Computed values

the reaction CH3CH2CH3* → CH3CH2CH2* + H* on Ru(0001) was studied in RPBE//rev-vdW-DF2 (remark: not checked against measurements), where its reaction energy for separately adsorbed reactants and products equals 0.25 eV.

the reaction NH3* → NH2* + H* on Mo(110) precovered with 2.7 N(CH3)2 per nm² (1.12 nm² cell) was studied in optB88-vdW//rev-vdW-DF2 (remark: not checked against measurements), where its reaction energy for separately adsorbed reactants and products equals -1.08 eV.

Within rev-vdW-DF2//r2SCAN+rVV10, the reaction OH* + iPrOH → OiPr* + H2O (iPrOH = isopropanol) on amorphous SiO2 film surface with an areal OH density of 4.1/nm² (cell footprint 1.45 nm²) (remark: not checked against measurements; one patch of a glass that a learned potential made; the slab has a lower form) is found to have a reaction energy including product desorption, relative to the separated reactants of -0.14 eV.